HSE06 run on tetragonal Mn3Co in P4/nmm (remark: doubtful: the cell isn't fully relaxed) finished: volume per atom = 16.3 Å³ per atom
r2SCAN run on cubic Ni6BBi2 in Fm-3m finished: lattice constant a = 7.770 Å, density ρ = 11.06 g/cc, mean distance to the closest neighbouring atom = 2.145 Å, shortest center-to-vertex distance in the B coordination polyhedron = 1.972 Å, largest B–ligand distance in the first coordination shell = 1.972 Å
PBEsol run on trigonal NbLi2F6 in P-31m finished: incompressibility = 60 GPa
r2SCAN run on tetragonal AlZn4Zr5 in P4/mmm (remark: doubtful: the result may have an error that comes from the set-up or the analysis) finished: incompressibility = 99 GPa
WC run on tetragonal Ga4AgNi in P4/mmm finished: N(E) within ~0.2 eV of EF = 0.362 states/eV per atom
SevenNet-l3i5+D3(BJ) (machine-learned potential) run on orthorhombic Zn2Hg4MgS7 in Imm2 (remark: without LO-TO splitting) finished: highest optical phonon frequency at Γ = 360 cm⁻¹
PBEsol run on orthorhombic Zn11Mn3 in Immm, (001)-plane biaxial strain: -3%, cell clamped out of plane finished: mean distance to the closest neighbouring atom = 2.475 Å, shortest center-to-vertex distance in the Zn coordination polyhedron = 2.412 Å, largest Zn–ligand distance in the first coordination shell = 2.775 Å
r2SCAN run on Cs2YScO4 in P-3m1 finished: effective mass of electrons = 0.47 m_0